HSE06+D3 gives CaClI (C2/m) (uniaxial [001] strain of -3%) a calculated smallest direct gap of 5.395 eV, a strain-induced change in total energy of 3.636 meV atom⁻¹ and a uniaxial tensile stress (negative in compression) of -0.927 GPa.